Calculated properties

Task: estimate the r2SCAN result for BPd (space group P213).
Answer: formation enthalpy 0.24 eV per atom

Task: estimate the r2SCAN result for MoP2 (molybdenum diphosphide) (space group P63/mmc).
Answer: total magnetic moment per atom 0.00 μB per atom

Task: estimate the r2SCAN, for the best-conducting or the mean polarisation result for O4Ti3 (space group I4/mmm) (wavelength: 633, thickness: 10).
Answer: lowest plasmon energy (best-conducting or mean polarization) 3.34 eV

Task: estimate the r2SCAN+rVV10 result for Br6InSc (space group R3).
Answer: highest Γ-point phonon frequency without LO–TO splitting 264 cm⁻¹, position of the strongest Raman peak between 120 and 400 cm⁻¹ 166 cm⁻¹, absolute Raman efficiency of the dominant line in the 120–400 cm⁻¹ window 639.4 10⁻⁹ per cm and steradian, total Raman efficiency S_tot in the 120–400 cm⁻¹ window without LO lines 853.3 10⁻⁹ per cm and steradian and fraction of the full spectrum's integrated Raman intensity due to the strongest line from 120 to 400 cm⁻¹ 55 %